{"formula": "freestanding ZrO2 membrane with (001) faces and 6 cation layers, derived from the antipolar orthorhombic Pbca polymorph", "case": "planes indexed using lattice constants 10.1, 5.3, 5.1 Å, after adsorption of 2 H2O on each face of the 53 Å² cell", "xc": "r2SCAN+rVV10", "remark": "not checked against measurements", "Δd_1,2/d_bulk (cation layers counted from the surface, average of both surfaces) [%]": -2.4, "Δd_2,3/d_bulk (cation layers counted from the surface, average of both surfaces) [%]": -0.1, "Δd_3,4/d_bulk (cation layers counted from the surface, average of both surfaces) [%]": -0.3}
{"formula": "isolated slab with 8 metal-atom layers built from bulk ferroelectric Pca21 HfO2 in the (110) orientation", "case": "c as the polar axis, uptake of 1 HCl per surface in a 36 Å² cell", "xc": "r2SCAN+rVV10", "remark": "not checked against measurements", "Δd_1,2/d_bulk (cation layers counted from the surface, average of both surfaces) [%]": -8.0, "Δd_2,3/d_bulk (cation layers counted from the surface, average of both surfaces) [%]": 3.4, "Δd_3,4/d_bulk (cation layers counted from the surface, average of both surfaces) [%]": -2.0, "Δd_4,5/d_bulk (cation layers counted from the surface, average of both surfaces) [%]": 1.1}
{"formula": "a free-standing (110) film of 6 cation layers cut from monoclinic (P21/c) Hf0.5Zr0.5O2", "case": "Hf and Zr in alternate planes, bare", "xc": "r2SCAN+rVV10", "remark": "this method missed its lab check", "Δd_1,2/d_bulk (cation layers counted from the surface, average of both surfaces) [%]": -17.4, "Δd_2,3/d_bulk (cation layers counted from the surface, average of both surfaces) [%]": 8.6, "Δd_3,4/d_bulk (cation layers counted from the surface, average of both surfaces) [%]": -8.7}